crystal	space group	system	method	remark	result
aqueous conversion of [WO2(C2H4NO2)(OH)2]⁻ (distorted octahedral, singlet, ligand bound by 1 O on N and 1 carbonyl O, protonated at amide N) to [WO2(C2H3NO2)(OH)]⁻ (trigonal bipyramidal, singlet, ligand bound by 1 O on N and 1 carbonyl O)	-	balanced by liquid water; ligand, in any protonation state: acetohydroxamate	ωB97M-V/SMD//B3LYP-D4 with no outer waters	not checked against measurements	standard Gibbs energy change at 25 °C 8.5 kJ/mol
reaction Mo(N(CH3)2)3(NH)* → Mo(N(CH3)2)2(NH)* + N(CH3)2* on Mo/N-terminated β-Mo2N(001)	-	-	r²SCAN+rVV10//rev-vdW-DF2	the same calculation in rev-vdW-DF2 missed its lab check	activation barrier from the adsorbed reactant 0.95 eV
α-cristobalite SiO2(101) with 4.9 single silanols per nm²	-	band of the O-H stretch of weakly hydrogen-bonded OH bonded to Si (one mode per cell) at the reacting site after the step O-SiMe3* + GaMe3 → O-GaMe2* + SiMe4 (earlier: SiMe3(NMe2) binds at O-H and loses NMe2 as HNMe2), 1.6 nm² cell	rev-vdW-DF2	not checked against measurements; the product may have lower forms	infrared intensity (per cell, field normal to the surface) 9.0 km/mol
Rh(acac)(CO)2 adsorbed on Rh(211) precovered with 7.3 CO per nm²	-	1.78 nm² cell, acac: acetylacetonate	rev-vdW-DF2	this method missed its lab check on clean surfaces; an adsorbed state may be short-lived; it binds differently on the clean surface	change in adsorption energy from the clean surface (positive if weaker) 1.77 eV
amorphous mixed oxide of indium, gallium and zinc in the atomic proportions 2:3:1	-	O atom (bonded to 1 In and 2 Ga; 1.66 Å from the defect) at an O vacancy with one H 5.5 Å away (charge +1; as H on metal; the missing O was bonded to 1 In and 2 Ga; the metals nearest to the vacant site are Ga at 1.8 Å, Ga at 2.1 Å, In at 2.3 Å, Ga at 2.8 Å and Ga at 3.3 Å)	r2SCAN	such values missed their lab check; a learned potential made the glass	quadrupole coupling C_Q of ¹⁷O 5.65 MHz; field-gradient asymmetry η 0.37
amorphous mixed oxide of indium, gallium and zinc in the atomic proportions 3:2:1	-	In atom (bonded to 6 O at 2.13 to 2.52 Å), undefected host, quenched structure no. 5	LAK on r²SCAN geometries	such values missed their lab check, which had only other elements; a learned potential made the glass	quadrupole coupling C_Q of ¹¹⁵In -81 MHz
Ni2Si	Pnma	Al migration by the interstitial mechanism, axes b < a < c	RPBE on r²SCAN geometries	not checked against measurements	migration barrier (along [010]) 1.06 eV; migration barrier (within the (100) plane) 1.23 eV; migration barrier (in all three dimensions) 1.40 eV; solution energy at the highest saddle (against bulk Al) 3.78 eV
W(110) slab, initially bare, with S surface coverage of 3.5 atoms per square nanometre	-	0.85 nm² surface cell	r²SCAN+rVV10	-	number of broken back bonds in the cell 0